compound & case & theory & remark & result \\
\hline
amorphous SiO2 with a surface OH concentration of 4.1 per nm² & reaction O-H* + O-HfI3* → (O)2HfI2* + HI (later ligand exchange; following O-H* + HfI4 → O-HfI3* + HI; the grafted Hf is bonded to one O and one OH of the surface), 1.45 nm² surface cell & r2SCAN+rVV10 & not checked against measurements; one patch of a glass that a learned potential made & reaction energy with products at infinite separation 0.67 eV; reaction energy to separated products at the most favourable site found 0.60 eV; reaction energy ΔE before by-product desorption, products adsorbed 0.24 eV; desorption energy of the volatile product 0.44 eV \\
cuprite (Cu2O) & vacancy–hydrogen defect pair (V_O–H_i), charge +1, D2d but nearly Td symmetry, local vibrational mode: the highest of 2, 2-fold degenerate & DFT (r2SCAN) & the H fills the vacancy & harmonic frequency shift on replacing the defect's hydrogen with deuterium -379.3 cm^-1; harmonic isotopic frequency ratio ω_H/ω_D (D substituted for the H atom of the defect) 1.404 \\
gas-phase reaction cyclo[C(CH3)CH2CH2CH2CH] → cyclo[C(CH3)CHCH2CHCH] + H2 & - & transition-state theory on ωB97M-V//PBE0-D3(BJ) with Lindemann falloff & this method missed its lab check on main-group rates & log10 of the first-order rate constant in s⁻¹ at 300 °C under 100 Pa of N2 -10.0 \\
gaseous ScHCl2 & name: dichlorohydridoscandium & ωB97X-D3(BJ) & - & Hirshfeld atomic charge of Sc 0.71 e; Hirshfeld atomic charge of H -0.21 e; q_Hirshfeld per Cl atom -0.25 e \\
monoclinic (P21/c) ZrO2 with Gd on 6.25% and Sc on 6.25% of cation sites and compensating vacancies on 3.12% of O sites & stress-free, Zr28Gd2Sc2O62 SQS supercell, one configuration & HSE06 on r2SCAN+rVV10 geometries & not checked against measurements; a more distorted form of the stress-free polar phase is lower; 4f levels left out & highest occupied electronic level measured from that of the polar Pca2_1 structure, with energies lined up at the anions -0.08 eV; conduction band edge relative to that of the polar Pca21 phase, with levels aligned at the anions 0.14 eV \\
dissociation of SiCl3CH3* into SiCl2CH3* and Cl* on Si-terminated hexagonal MoSi2(10-11) & - & harmonic transition-state theory on r2SCAN+rVV10//rev-vdW-DF2 & the same calculation in rev-vdW-DF2 missed its lab check on barriers & decadic logarithm of the forward rate coefficient in s⁻¹ at 200 °C 1.6; decadic logarithm of the forward rate coefficient in s⁻¹ at 300 °C 3.4; decadic logarithm of the forward rate coefficient in s⁻¹ at 400 °C 4.7; log₁₀(k_−1/s⁻¹), reverse step, per site with θ = 1 for each reacting adsorbate, T = 300 °C -3.0; log10 of the reactive sticking coefficient at 300 °C -8.9 \\
antipolar Pbca-Hf0.5Zr0.5O2 with 9.38% of the host cations replaced by titanium & stress-free, Zr15Hf14Ti3O64 SQS supercell, one configuration & r2SCAN+rVV10 & not checked against measurements & theoretical bandgap (counting any defect levels) 3.37 eV \\
gas-phase reaction Ga(NEt2)3 + H2O → Ga(NEt2)2(OH) + HNEt2 & - & transition-state theory on ωB97M(2)//PBE0-D3(BJ) & not checked against measurements; the reactants first form a complex; the barrier from the reactants' complex may be much higher & log10(k′/s⁻¹), with k′ the pseudo-first-order rate constant at 100 Pa co-reactant and 200 °C 4.0; log10(k′/s⁻¹), with k′ the pseudo-first-order rate constant at 100 Pa co-reactant and 300 °C 3.6; log10(k′/s⁻¹), with k′ the pseudo-first-order rate constant at 100 Pa co-reactant and 400 °C 3.4 \\